Calculations on a Ge dangling bond (backed by two Si and one Ge) with added F near the interface of SiO2 on relaxed Si0.25Ge0.75(001) (1.4 Å into the Si0.25Ge0.75 from interface 1) with HSE06 (remark: one site in one model; the site was built around H, so may be tight; a lower structure may be missing; not checked against measurements) yield a binding energy (positive if bound) relative to interstitial F 8.6 Å into the Si0.25Ge0.75 (Fermi level at the VBM of Si0.25Ge0.75) of 2.07 eV, a binding energy (positive if bound) relative to interstitial F 8.6 Å into the Si0.25Ge0.75 (Fermi level at mid-gap of Si0.25Ge0.75) of 1.88 eV and a binding energy (positive if bound) relative to interstitial F 8.6 Å into the Si0.25Ge0.75 (Fermi level at the CBM of Si0.25Ge0.75) of 1.14 eV.